HSE predicts that cubic Cs₂AgSbF₆ (Fm-3m) has a ρ of 4.959 g/cm³, an average nearest-neighbor distance of 2.443 Å, a unit-cell parameter a of 9.346 Å and a mean Ag-site bond distance (CN = 6) of 2.483 Å.
non-SCC DFTB+LJ (tight binding) predicts that monoclinic C₈H₁₀N₂ (P2₁/c) (at 8 GPa) (remark: doubtful) has a CBM effective mass of 5.13 m_e.
TPSS predicts that SiC (P3m1) has a N(E) within ~0.2 eV of E_F of 0.185 states/eV per atom.
HSE gives rhombohedral WRu₄NiAl₂ (R-3m) (-1.2% biaxial strain in the (10-10) plane) a cell volume per atom of 13 A^3/atom.
HSE predicts that orthorhombic BaCaMg₄Bi₄ (Cmme) has a calculated E_gap of 0.4 eV.
HSE predicts that tetragonal YNiSi (I4₁md) has a cell volume per atom of 18 A^3/atom.
GGA-PBEsol gives Zn5OTe4 (I-4) a CBM effective mass of 0.07 m_e.
LDA (VWN) gives SrMgPF (P4/nmm) (remark: doubtful) a m_h* (harmonic average over directions) of 0.574 m_e.